DFT results

According to HSE06@PBE, body-centered tetragonal zinc(II) oxide (+3% biaxial strain in the (001) plane, other dimensions held) has a calculated smallest direct gap of 2.418 eV. Experiment gives unstrained ZnO (P63mc) a band gap of 3.2 eV (300 K).
At the PBEsol level, WTeO6 in P4mm shows a mean electron mass of 0.31 electron masses.
According to MACE-MPA-0 (machine-learned potential), Sn2PbSi in R3m (+1% uniaxial strain along [0001]) has an energy relative to the unstrained cell of 0.447 meV/atom and a uniaxial stress, positive in tension of 0.437 GPa.
At the PBE level, a sheet of ZnBi2Te4 shows a calculated smallest direct gap of 1.033 eV.
At the LDA level, GeS (germanium monosulfide) in R3m shows a shear modulus (Hill average) of 40.51 GPa, a Young's modulus (Hill average) of 98.36 GPa, an elastic constant C11 of 133.5 GPa, an elastic constant C12 of 32.84 GPa and an elastic constant C13 of 36.00 GPa.
At the r2SCAN level, ordered Hf0.75Zr0.25N in Pm-3m shows a volume of 11.6 Å³ per atom.
According to PBEsol, Au7Zn in P2/m (+1.5% uniaxial strain along [010]) has a lattice constant a of 4.881 Å, a lattice constant b of 2.964 Å, a lattice constant c of 9.437 Å, a density of 17.95 g/cm³, a mean distance to the nearest neighbour of 2.798 Å and a shortest distance from Zn to its first shell of neighbours of 2.741 Å.
At the LDA level, LiNO3 (lithium nitrate) in R-3c shows a hole mass (harmonic mean over directions) of 3.647 m_e.
At the HSE06@PBE level, ZnInGaO4 in Imma shows a calculated smallest direct gap of 2.981 eV. In experiments on ZnInGaO4 (R-3m), the band gap is 3.5 eV (single crystal).
At the PBE level, Ca2TiSnO6 in R3m (remark: doubtful) shows a mean distance from the Ca site to its 3 nearest neighbours of 2.450 Å.
According to PBEsol, Te2MoO9 in P4/mmm (at 7.5 GPa) has a density of states within about 0.4 eV of the Fermi level of 0.158 states/eV per atom.
At the r2SCAN level, marcasite ruthenium diphosphide (+1% uniaxial strain along [100]) shows a longest distance from Ru to its first shell of neighbours of 2.379 Å and a mean transverse strain of -0.283 %.